{"compound": "pristine am-InGaZnO4 surface", "system": "C atom (bonded to 3 H and C; one of 2 alike) of intact adsorbed ZnEt2, adsorbate coverage of 0.86 per nm²", "method": "r2SCAN on r2SCAN+rVV10 geometries", "remark": "one small patch, and a learned potential made the glass; at best metastable, as a reacted form is lower", "net Bader charge of the carbon atom in the ground state [e]": -0.03, "atoms-in-molecules (AIM) charge on C with the core vacancy present and its charge counted [e]": -1.12, "screening electrons gained by the adsorbate with the core hole (Bader count, which overstates charge transfer)": 0.10}
{"compound": "dehydrated amorphous SiO2 with strained, exposed Si sites and 1.4 free OH/nm²", "system": "C atom (bonded to 3 H and C) of intact adsorbed EtSH, adsorbate coverage of 0.69 per nm²", "method": "r2SCAN on r2SCAN+rVV10 geometries", "remark": "one small patch, and a learned potential made the glass; the surface is metastable, as it has a lower form; at best metastable, as a reacted form is lower", "net Bader charge of the carbon atom in the ground state [e]": -0.01, "atoms-in-molecules (AIM) charge on C with the core vacancy present and its charge counted [e]": -1.13, "screening electrons gained by the adsorbate with the core hole (Bader count, which overstates charge transfer)": 0.08}